- zircon-type HfSiO4, (Ti_Hf + Al_Si) complex, charge -1, atom: Ti with 8 O at 1.89 to 2.29 Å, part of the defect: HSE06 ΔSCF on r2SCAN geometries (remark: such values missed their lab check, which had only other elements) core-level Ti 2p binding-energy shift (relative to Ti on Hf's site at charge 0) -0.53 eV
- amorphous SiO2 capacitor with TiN(001) electrodes and 1.7 excess O atoms per nm², Ti atom (bonded to 1 O at 1.84 Å and 5 N at 2.10 to 2.22 Å; bonded to the added O; in the electrode's outer plane) at interstitial O (1.8 Å into the amorphous SiO2 from the electrode's outer plane) in a stack: PBEsol ΔSCF on r2SCAN geometries (remark: atoms' shifts narrowly missed their lab check; one small model of the interface) core-level Ti 2p binding-energy shift (relative to the same atom without the defect) 0.53 eV, initial-state part of the Ti 2p shift (relative to the same atom without the defect) 0.37 eV, final-state (screening) part of the Ti 2p shift (relative to the same atom without the defect) 0.16 eV
- monoclinic ZrO2 in P21/c, (Ti_Zr + N_O) complex, charge -1, on the O site with 4 Zr at 2.15 to 2.27 Å, atom: Ti with 1 N at 1.94 Å and 6 O at 1.96 to 2.39 Å, part of the defect: PBEsol ΔSCF on r2SCAN geometries (remark: such values missed their lab check, which had only other elements) core-level Ti 2p binding-energy shift (relative to Ti on Zr's site at charge 0) -0.82 eV
- monoclinic HfO2(001) between Ti3AlC(001) electrodes, Ti atom (bonded to 1 N at 2.08 Å, 1 O at 2.47 Å and 4 Al at 2.73 to 3.03 Å; bonded to the added N; in the electrode's outer plane) at N on C's site (2.1 Å into the electrode from the electrode's outer plane) in a stack: LAK ΔSCF on r2SCAN geometries (remark: atoms' shifts narrowly missed their lab check; one small model of the interface; the stack's own moments are left out) core-level Ti 2p binding-energy shift (relative to the same atom without the defect) -0.14 eV
- 4H-SiC, (H_i + Ti_Si) complex, 4H polytype, charge +1, on the Si site with 4 C at 1.88 to 1.89 Å, atom: Ti with 1 H at 1.88 Å, 4 C at 1.96 to 2.15 Å and 3 Si at 2.56 to 2.57 Å, part of the defect: PBEsol ΔSCF on r2SCAN geometries (remark: such values missed their lab check, which had only other elements) core-level Ti 2p binding-energy shift (relative to Ti on Si's site at charge 0) 0.25 eV
- bixbyite In2O3 in Ia-3, (O_i + Ti_In) complex, charge +1, on the In site with 6 O at 2.13 to 2.23 Å, atom: Ti with 7 O at 1.97 to 2.15 Å, part of the defect: HSE06 ΔSCF on r2SCAN geometries (remark: such values missed their lab check, which had only other elements) core-level Ti 2p binding-energy shift (relative to Ti on In's site at charge +1) -0.09 eV